DFT results

| Formula | Symmetry | System | Method | Lowest static frequency in the superlattice at 300 K by SCPH in a potential corrected to r2SCAN [cm⁻¹] | Static frequency of the softest mode that doubles the cell at 300 K by SCPH in a potential corrected to r2SCAN [cm⁻¹] | Static frequency of the lowest optical mode at Γ at 300 K by SCPH in a potential corrected to r2SCAN [cm⁻¹] | Anharmonicity σ, with zero-point motion, at 300 K by SCPH in a potential corrected to r2SCAN | Volume at 300 K by SCPH in a potential corrected to r2SCAN [Å³ per atom] | Vibrational free energy at 300 K by SCPH in a potential corrected to r2SCAN [meV per atom] |
|---|---|---|---|---|---|---|---|---|---|
| Mg36Ir17Ag | P4/mmm | temperature: 300 | self-consistent phonons (a learned potential corrected by r²SCAN, on DFT's structure as the potential relaxed it when warm) | 20 | 20 | 20 | 0.19 | 16.89 | -6.6 |
| Hf3GeO8 | I-42m | temperature: 300 | self-consistent phonons (a learned potential corrected by r²SCAN, on DFT's structure as the potential relaxed it when warm) | 32 | 32 | 88 | 0.19 | 10.90 | 45.9 |
| Hf5Al3N | P63/mcm | temperature: 300 | self-consistent phonons (a learned potential corrected by r²SCAN, on DFT's structure as the potential relaxed it when warm) | 19 | 24 | 19 | 0.18 | 17.77 | -10.2 |